According to PBE0-D3(BJ)/SMD//B3LYP-D4, the reaction H2O2 + Ge(SiH3)3(SiH2OH) → H2O + Ge(SiH3)3(OSiH2OH) in aqueous solution (1 mol dm⁻³ in pure water, undissociated forms, no explicit solvent) (remark: checked against only a few measurements) has a G(products) − G(reactants) at 25 °C of -410.6 kJ mol⁻¹. According to ωB97M-V/C-PCM//B3LYP-D4, the reaction Si(NH2)3(OSiH3) + H2O → Si(OH)(NH2)3 + SiH3(OH) in aqueous solution (1 mol dm⁻³ in pure water, undissociated forms, no explicit solvent) (remark: checked against only a few measurements) has a G(products) − G(reactants) at 25 °C of 7.3 kJ mol⁻¹. At the PBE0-D3(BJ)/SMD//B3LYP-D4 level, the formation of Si(OH)3(OC(O)(CH3)) and SiH3(OH) from CH3COOH and Si(OH)3(OSiH3) in water (1 mol dm⁻³ in pure water, undissociated forms, no explicit solvent) (remark: checked against only a few measurements) shows a G(products) − G(reactants) at 25 °C of 29.9 kJ mol⁻¹. At the ωB97M-V/C-PCM//B3LYP-D4 level, the reaction HCl + Si(OH)3(OGa(OH)2(H2O)) → Si(OH)4 + GaCl(OH)2(H2O) in aqueous solution (1 mol dm⁻³ in pure water, undissociated forms, no explicit solvent) (remark: checked against only a few measurements) shows a G(products) − G(reactants) at 25 °C of -45.1 kJ mol⁻¹. At the DLPNO-CCSD(T)/CBS//B3LYP-D4 plus ωB97M-V/SMD solvation level, the aqueous reaction SiF(OSiH3)3 + NH3 → HF + Si(NH2)(OSiH3)3 (undissociated molecules at 1 mol/L in pure water, no explicit solvent) (remark: checked against only a few measurements; the continuum hydrates HF too weakly) shows a G(products) − G(reactants) at 25 °C of 79.2 kJ mol⁻¹. According to PBE0-D3(BJ)/SMD//B3LYP-D4, the aqueous reaction HCl + Al(OH)2(OAlF2(H2O))(H2O) → AlF2Cl(H2O) + Al(OH)3(H2O) (undissociated molecules at 1 mol/L in pure water, no explicit solvent) (remark: checked against only a few measurements) has a G(products) − G(reactants) at 25 °C of 8.2 kJ mol⁻¹. According to ωB97M-V/SMD//B3LYP-D4, the reaction H2O + Si(SiH3)3(SiH2OH) → SiH2(OH)2 + SiH(SiH3)3 in aqueous solution (1 mol dm⁻³ in pure water, undissociated forms, no explicit solvent) (remark: checked against only a few measurements) has a G(products) − G(reactants) at 25 °C of -104.3 kJ mol⁻¹ and an electronic reaction energy of -84.9 kJ mol⁻¹. At the DLPNO-CCSD(T)/CBS//B3LYP-D4 plus ωB97M-V/SMD solvation level, the reaction CH3C(O)OOH + GeH(GeH3)(SiH3)2 → CH3COOH + GeH(GeH3)(SiH3)(OSiH3) in aqueous solution (1 mol dm⁻³ in pure water, undissociated forms, no explicit solvent) (remark: checked against only a few measurements) shows a G(products) − G(reactants) at 25 °C of -418.6 kJ mol⁻¹. At the DLPNO-CCSD(T)/CBS//B3LYP-D4 plus ωB97M-V/SMD solvation level, the reaction HF + Si(NH2)(NHSiH3)3 → SiH3(NH2) + SiF(NH2)(NHSiH3)2 in aqueous solution (1 mol dm⁻³ in pure water, undissociated forms, no explicit solvent) (remark: checked against only a few measurements; the continuum hydrates HF too weakly) shows a G(products) − G(reactants) at 25 °C of -81.3 kJ mol⁻¹. At the DLPNO-CCSD(T)/CBS//B3LYP-D4 plus ωB97M-V/SMD solvation level, the reaction H2O2 + Ta(O)(OH)2(OTa(O)(OH)2) → Ta(O)(OH)3 + Ta(O)(OH)2(OOH) in aqueous solution (1 mol dm⁻³ in pure water, undissociated forms, no explicit solvent) (remark: checked against only a few measurements) shows a G(products) − G(reactants) at 25 °C of 27.3 kJ mol⁻¹. At the DLPNO-CCSD(T)/CBS//B3LYP-D4 plus ωB97M-V/SMD solvation level, the reaction HF + Ti(OH)3(OTiF3) → TiF4 + Ti(OH)4 in aqueous solution (1 mol dm⁻³ in pure water, undissociated forms, no explicit solvent) (remark: checked against only a few measurements; the continuum hydrates HF too weakly) shows a G(products) − G(reactants) at 25 °C of 2.0 kJ mol⁻¹. According to LC-ωPBE-D3(BJ)/SMD//B3LYP-D4, the reaction SiF3(CH3) + S(O)2(OH)(OOH) → SiF3(OCH3) + H2SO4 in aqueous solution (1 mol dm⁻³ in pure water, undissociated forms, no explicit solvent) (remark: checked against only a few measurements) has a G(products) − G(reactants) at 25 °C of -330.8 kJ mol⁻¹. At the PBE0-D3(BJ)/SMD//B3LYP-D4 level, the aqueous reaction Si(OH)2(CH3)(NHSiH3) + H3PO4 → Si(OH)2(CH3)(OP(O)(OH)2) + SiH3(NH2) (undissociated molecules at 1 mol/L in pure water, no explicit solvent) (remark: checked against only a few measurements) shows a G(products) − G(reactants) at 25 °C of -35.6 kJ mol⁻¹. At the LC-ωPBE-D3(BJ)/SMD//B3LYP-D4 level, the reaction HF + GeH4 → GeH3F + H2 in aqueous solution (1 mol dm⁻³ in pure water, undissociated forms, no explicit solvent) (remark: checked against only a few measurements; the continuum hydrates HF too weakly) shows a G(products) − G(reactants) at 25 °C of -26.1 kJ mol⁻¹. According to PBE0-D3(BJ)/SMD//B3LYP-D4, the aqueous reaction NH2OH + SiH(SiH3)3 → Si(ONH2)(SiH3)3 + H2 (undissociated molecules at 1 mol/L in pure water, no explicit solvent) (remark: checked against only a few measurements) has a G(products) − G(reactants) at 25 °C of -21.9 kJ mol⁻¹. At the ωB97M-V/C-PCM//B3LYP-D4 level, the aqueous reaction CH3COOH + Mo(O)2(OH)(OMo(O)2(OH)) → Mo(O)2(OH)(OC(O)(CH3)) + Mo(O)2(OH)2 (undissociated molecules at 1 mol/L in pure water, no explicit solvent) (remark: checked against only a few measurements) shows a G(products) − G(reactants) at 25 °C of 27.7 kJ mol⁻¹.